{"formula": "magnesium heptaboride", "sg": "Imma", "case": "Na at an interstitial site (Na_i)", "xc": "r²SCAN", "remark": "with one Mg atom pushed out of its site, may include the filling of a band, with the framework broken", "Na–host binding energy for a single guest atom [eV]": -3.24}
{"formula": "La9Ni5O19", "sg": "Fmm2", "case": "Na at an interstitial site (Na_i)", "xc": "r2SCAN+U", "remark": "may include the filling of a band", "Na–host binding energy for a single guest atom [eV]": 2.79, "voltage for inserting one sodium atom [V]": 2.79}
{"formula": "scandium carbodiimide", "sg": "R-3c", "case": "Na at an interstitial site (Na_i)", "xc": "r²SCAN", "remark": "may include the filling of a band", "Na–host binding energy for a single guest atom [eV]": 0.32, "voltage for inserting one sodium atom [V]": 0.32}
{"formula": "V2SiO7", "sg": "Pa-3", "case": "interstitial Na", "xc": "r²SCAN", "Na–host binding energy for a single guest atom [eV]": 1.45, "voltage for inserting one sodium atom [V]": 1.45, "partial atomic volume of a single added Na atom [Å3]": 2.0, "ΔM_tot of the cell on adding one Na atom [Bohr magnetons]": 1}
{"formula": "Hg2CdSe3", "sg": "Cc", "case": "Na at an interstitial site (Na_i)", "xc": "r2SCAN+rVV10", "Na–host binding energy for a single guest atom [eV]": 1.04, "voltage for inserting one sodium atom [V]": 1.04, "partial atomic volume of a single added Na atom [Å3]": 14.9, "ΔM_tot of the cell on adding one Na atom [Bohr magnetons]": 0.00}
{"formula": "perovskite SrBiO3", "case": "Na at an interstitial site (Na_i)", "xc": "r²SCAN", "remark": "may include the filling of a band", "Na–host binding energy for a single guest atom [eV]": -0.32, "voltage for inserting one sodium atom [V]": -0.32}